First-principles data

* InGa3Te2S2 [P3m1], at 6 GPa: vdW-DF3-opt1 (remark: without LO-TO splitting) maximum zone-center phonon frequency (no LO-TO splitting) 326 1/cm